RPBE//rev-vdW-DF2 gives the reaction MoCp(CO)2(NO)(g) + 1/4 CH3CH(CH3)OH(g) → Mo(s) + 1/4 CH3C(CH3)O(g) + 11/8 CH2CHCCH(g) + 3/2 CO2(g) + 1/2 N2(g) (remark: this method missed its lab check, putting depositions too far uphill) a ΔE<sub>rxn</sub> (electronic) of 1.28 eV, a ΔG<sub>rxn</sub> (200 °C, each gas at 1 bar) of -0.69 eV, a ΔG<sub>rxn</sub> (300 °C, each gas at 1 bar) of -1.06 eV and a ΔG<sub>rxn</sub> (400 °C, each gas at 1 bar) of -1.44 eV. r²SCAN+rVV10//rev-vdW-DF2 predicts that ruthenium deposition via RuO<sub>4</sub>(g) + 4 CO(g) → Ru(s) + 4 CO<sub>2</sub>(g) (remark: this method missed its lab check, putting depositions too far uphill) has a ΔE<sub>rxn</sub> (electronic) of -10.17 eV, a ΔG<sub>rxn</sub> (200 °C, each gas at 1 bar) of -8.90 eV, a ΔG<sub>rxn</sub> (300 °C, each gas at 1 bar) of -8.69 eV and a ΔG<sub>rxn</sub> (400 °C, each gas at 1 bar) of -8.48 eV. r²SCAN+rVV10//rev-vdW-DF2 gives the reaction 13/6 [Al(N(CH3)2)3]2(g) + TiBr4(g) → Al3Ti(s) + 4/3 AlBr3(g) + 13 CH3NCH2(g) + 13/2 H2(g) (remark: this method missed its lab check, putting depositions too far uphill) a ΔE<sub>rxn</sub> (electronic) of 24.39 eV, a ΔG<sub>rxn</sub> (200 °C, each gas at 1 bar) of 8.75 eV, a ΔG<sub>rxn</sub> (300 °C, each gas at 1 bar) of 6.00 eV and a ΔG<sub>rxn</sub> (400 °C, each gas at 1 bar) of 3.25 eV. optB88-vdW//rev-vdW-DF2 gives the reaction Rh(EtCp)(chd)(g) + 9/2 CH3CH(CH3)OH(g) → Rh(s) + 9/2 CH3C(CH3)O(g) + 13/2 C2H4(g) (chd: 1,3-cyclohexadiene) (remark: this method missed its lab check, putting depositions too far uphill) a ΔE<sub>rxn</sub> (electronic) of 4.44 eV, a ΔG<sub>rxn</sub> (200 °C, each gas at 1 bar) of -1.09 eV, a ΔG<sub>rxn</sub> (300 °C, each gas at 1 bar) of -2.11 eV and a ΔG<sub>rxn</sub> (400 °C, each gas at 1 bar) of -3.11 eV. r²SCAN+rVV10//rev-vdW-DF2 gives the reaction Ti(N(CH3)2)3Cp(g) + 15/4 [AlH(CH3)2]2(g) → TiAl(s) + 13/2 Al(CH3)3(g) + 3 HCN(g) + 7/2 CH4(g) (remark: this method missed its lab check, putting depositions too far uphill) a ΔE<sub>rxn</sub> (electronic) of 5.20 eV, a ΔG<sub>rxn</sub> (200 °C, each gas at 1 bar) of -1.77 eV, a ΔG<sub>rxn</sub> (300 °C, each gas at 1 bar) of -3.16 eV and a ΔG<sub>rxn</sub> (400 °C, each gas at 1 bar) of -4.53 eV. optB88-vdW//rev-vdW-DF2 gives the reaction IrCp(CO)2(g) + 11/8 O2(g) → Ir(s) + 3/4 CpH(g) + 5/4 CO2(g) + 2 CO(g) + 1/4 H2O(g) (remark: this method missed its lab check, putting depositions too far uphill) a ΔE<sub>rxn</sub> (electronic) of -4.60 eV, a ΔG<sub>rxn</sub> (200 °C, each gas at 1 bar) of -5.92 eV, a ΔG<sub>rxn</sub> (300 °C, each gas at 1 bar) of -6.18 eV and a ΔG<sub>rxn</sub> (400 °C, each gas at 1 bar) of -6.44 eV. optB88-vdW//rev-vdW-DF2 gives the reaction Co(acac)2(g) + 2 SiH2Cl2(g) → CoSi2(s) + 3 C2H2(g) + 4 CO(g) + 4 H2(g) + 4 HCl(g) (acac: acetylacetonate) (remark: this method missed its lab check, putting depositions too far uphill) a ΔE<sub>rxn</sub> (electronic) of 14.68 eV, a ΔG<sub>rxn</sub> (200 °C, each gas at 1 bar) of 5.08 eV, a ΔG<sub>rxn</sub> (300 °C, each gas at 1 bar) of 3.39 eV and a ΔG<sub>rxn</sub> (400 °C, each gas at 1 bar) of 1.68 eV. rev-vdW-DF2 gives the reaction Ni(dmap)2(g) + Si2H6(g) → NiSi2(s) + CH3N(CH3)CH2C(CH3)O(g) + CH3CHCH2(g) + CH3NCH2(g) + 3 H2(g) + H2O(g) (dmap: 1-dimethylamino-2-propoxide) (remark: this method missed its lab check, putting depositions too far uphill) a ΔE<sub>rxn</sub> (electronic) of 0.00 eV, a ΔG<sub>rxn</sub> (200 °C, each gas at 1 bar) of -4.16 eV, a ΔG<sub>rxn</sub> (300 °C, each gas at 1 bar) of -4.93 eV and a ΔG<sub>rxn</sub> (400 °C, each gas at 1 bar) of -5.71 eV. r²SCAN+rVV10//rev-vdW-DF2 gives the reaction 3 Mo(C6H6)2(g) + 6 SiH2I2(g) → Mo3Si(s) + 6 C6H6(g) + SiI4(g) + 4 SiI2(g) + 6 H2(g) (remark: this method missed its lab check, putting depositions too far uphill) a ΔE<sub>rxn</sub> (electronic) of 0.41 eV, a ΔG<sub>rxn</sub> (200 °C, each gas at 1 bar) of -5.11 eV, a ΔG<sub>rxn</sub> (300 °C, each gas at 1 bar) of -6.18 eV and a ΔG<sub>rxn</sub> (400 °C, each gas at 1 bar) of -7.27 eV. RPBE//rev-vdW-DF2 predicts that the reaction Cu(hfac)2(g) + 2 [Al(N(CH3)2)3]2(g) + 4 H2(g) → CuAl2(s) + 2 Al(N(CH3)2)2(hfac)(g) + 8 HN(CH3)2(g) (hfac: hexafluoroacetylacetonate) (remark: this method missed its lab check, putting depositions too far uphill) has a ΔE<sub>rxn</sub> (electronic) of -2.57 eV, a ΔG<sub>rxn</sub> (200 °C, each gas at 1 bar) of -5.40 eV, a ΔG<sub>rxn</sub> (300 °C, each gas at 1 bar) of -6.10 eV and a ΔG<sub>rxn</sub> (400 °C, each gas at 1 bar) of -6.77 eV. RPBE//rev-vdW-DF2 predicts that the reaction 3 RhSi(s) + SiH4(g) → Rh3Si4(s) + 2 H2(g) (remark: not checked against measurements) has a ΔE<sub>rxn</sub> (electronic) of -0.06 eV, a ΔG<sub>rxn</sub> (200 °C, each gas at 1 bar) of -0.58 eV, a ΔG<sub>rxn</sub> (300 °C, each gas at 1 bar) of -0.67 eV and a ΔG<sub>rxn</sub> (400 °C, each gas at 1 bar) of -0.77 eV. r²SCAN+rVV10//rev-vdW-DF2 predicts that the reaction MoCl5(g) + Si2Cl6(g) + 11/2 H2(g) → MoSi2(s) + 11 HCl(g) (remark: this method missed its lab check, putting depositions too far uphill) has a ΔE<sub>rxn</sub> (electronic) of 3.85 eV, a ΔG<sub>rxn</sub> (200 °C, each gas at 1 bar) of 1.44 eV, a ΔG<sub>rxn</sub> (300 °C, each gas at 1 bar) of 0.94 eV and a ΔG<sub>rxn</sub> (400 °C, each gas at 1 bar) of 0.45 eV. rev-vdW-DF2 predicts that the reaction 23 Mo(s) + Mo(CH2CHCH2)4(g) → 12 Mo2C(s) + 10 H2(g) (remark: this method missed its lab check, putting depositions too far uphill) has a ΔE<sub>rxn</sub> (electronic) of -7.78 eV, a ΔG<sub>rxn</sub> (200 °C, each gas at 1 bar) of -15.34 eV, a ΔG<sub>rxn</sub> (300 °C, each gas at 1 bar) of -16.41 eV and a ΔG<sub>rxn</sub> (400 °C, each gas at 1 bar) of -17.52 eV. rev-vdW-DF2 gives the reaction 3/4 NiSi(s) + SiH3Cl(g) → 3/4 NiSi2(s) + 1/4 SiCl4(g) + 3/2 H2(g) (remark: not checked against measurements) a ΔE<sub>rxn</sub> (electronic) of -0.20 eV, a ΔG<sub>rxn</sub> (200 °C, each gas at 1 bar) of -0.54 eV, a ΔG<sub>rxn</sub> (300 °C, each gas at 1 bar) of -0.60 eV and a ΔG<sub>rxn</sub> (400 °C, each gas at 1 bar) of -0.66 eV. optB88-vdW//rev-vdW-DF2 gives the reaction 3 Rh(Me-amd)(CO)2(g) + 4 SiH3CH3(g) → Rh3Si4(s) + 3 HMe-amd(g) + 2 C2H4(g) + 6 CO(g) + 13/2 H2(g) (HMe-amd: N,N'-dimethylacetamidine, Me-amd: N,N'-dimethylacetamidinate) (remark: this method missed its lab check, putting depositions too far uphill) a ΔE<sub>rxn</sub> (electronic) of 1.35 eV, a ΔG<sub>rxn</sub> (200 °C, each gas at 1 bar) of -5.27 eV, a ΔG<sub>rxn</sub> (300 °C, each gas at 1 bar) of -6.51 eV and a ΔG<sub>rxn</sub> (400 °C, each gas at 1 bar) of -7.76 eV. rev-vdW-DF2 gives the reaction Ti(C<sub>6</sub>H<sub>6</sub>)<sub>2</sub>(g) + 2 SiH<sub>2</sub>I<sub>2</sub>(g) → TiSi<sub>2</sub>(s) + 2 C<sub>6</sub>H<sub>6</sub>(g) + 4 HI(g), per Ti(C<sub>6</sub>H<sub>6</sub>)<sub>2</sub> consumed (remark: this method missed its lab check, putting depositions too far uphill) a ΔE<sub>rxn</sub> (electronic) of 0.71 eV, a ΔG<sub>rxn</sub> (200 °C, each gas at 1 bar) of -1.16 eV, a ΔG<sub>rxn</sub> (300 °C, each gas at 1 bar) of -1.52 eV and a ΔG<sub>rxn</sub> (400 °C, each gas at 1 bar) of -1.88 eV.